Calculated properties

Formula, Symmetry, System, lab value, Theory, Remark, Result
rhombohedral V₂GeO, R3m, -, -, LDA, -, density of states within about 0.2 eV of the Fermi energy 1.086 states/eV per atom; average Fermi velocity 1.737 10⁵ m/s
tetragonal SnCu₂Ag, I-4m2, -, -, r2SCAN+SOC, -, density of states within about 0.2 eV of the Fermi energy 0.254 states/eV per atom; average Fermi velocity 10.16 10⁵ m/s
Ba2MnO2Cl2, I4/mmm, -, -, LDA, not the ground state, density of states within about 0.2 eV of the Fermi energy 0.302 states/eV per atom; near-E_F spin polarization -76.25 %; largest atomic spin magnetic moment 4.228 Bohr magnetons
trigonal Ta₂Si, P-3m1, -, -, r2SCAN+rVV10, -, density of states within about 0.2 eV of the Fermi energy 0.359 states/eV per atom; average Fermi velocity 5.136 10⁵ m/s
cubic SnIrHf, F-43m, -, -, HSE06, -, density of states within about 0.2 eV of the Fermi energy 1.004 states/eV per atom; average Fermi velocity 3.343 10⁵ m/s; Voigt–Reuss–Hill shear modulus 44.26 GPa; polycrystalline Young's modulus (Hill) 121.5 GPa; C11 237.1 GPa; C12 120.8 GPa
rhombohedral AlZnSr₂, R3m, -, -, HSE06, -, density of states within about 0.2 eV of the Fermi energy 0.816 states/eV per atom; average Fermi velocity 3.885 10⁵ m/s
Zr4InN2S, P-6m2, -, -, mBEEF, -, density of states within about 0.2 eV of the Fermi energy 0.383 states/eV per atom
Ti2Sn, P63/mmc, +3% biaxial strain in the (0001) plane, -, r2SCAN+SOC, -, "density of states within about 0.2 eV of the Fermi energy 0.546 states/eV per atom; strain-induced change in total energy 29.43 meV per atom; average in-plane normal stress (+ tensile, − compressive) 8.058 GPa"
TiNbGe4, F222, -, -, r²SCAN, -, "density of states within about 0.2 eV of the Fermi energy 0.333 states/eV per atom; polarization-averaged intraband plasma energy 4.383 eV; bulk resistivity × MFP, directional mean 17.23 10⁻¹⁶ Ω m²"
V2Nb3N5, P-6m2, on the lattice of Ta2Nb3N5, -, r²SCAN, -, density of states within about 0.2 eV of the Fermi energy 0.109 states/eV per atom
Au3SnBi2, I4/mmm, -, -, PBEsol, -, density of states within about 0.2 eV of the Fermi energy 0.463 states/eV per atom; C11 107.8 GPa; C12 100.5 GPa; C13 41.27 GPa; C33 162.3 GPa; C44 -1.25 GPa
cubic GaRh₇, Fm-3m, +1.6% uniaxial strain along [001], -, r2SCAN+rVV10+SOC, -, density of states within about 0.2 eV of the Fermi energy 0.997 states/eV per atom; strain-induced change in total energy 2.987 meV per atom; uniaxial tensile stress (negative in compression) 4.254 GPa
L12 AlCu₃, -, -, "AlCu3 (bcc, Im-3m): Young's modulus = 81.4 GPa (polycrystal, 873 K)", PBEsol, -, density of states within about 0.2 eV of the Fermi energy 0.297 states/eV per atom; average Fermi velocity 10.56 10⁵ m/s; Voigt–Reuss–Hill shear modulus 54.80 GPa; polycrystalline Young's modulus (Hill) 147.1 GPa; C11 184.9 GPa; C12 140.0 GPa
MoBiAs, Cmc21, -, -, r2SCAN+rVV10, -, density of states within about 0.2 eV of the Fermi energy 0.503 states/eV per atom
tetragonal Al₂AgZn, P4/mmm, -, -, PBEsol, -, density of states within about 0.2 eV of the Fermi energy 0.336 states/eV per atom; C11 147.9 GPa; C12 80.49 GPa; C13 57.60 GPa; C33 154.1 GPa; C44 -2.91 GPa
MgYPd2, Fm-3m, -, -, r²SCAN, -, density of states within about 0.2 eV of the Fermi energy 0.504 states/eV per atom; average Fermi velocity 7.140 10⁵ m/s; Voigt–Reuss–Hill shear modulus 23.64 GPa; polycrystalline Young's modulus (Hill) 65.56 GPa; C11 125.9 GPa; C12 81.61 GPa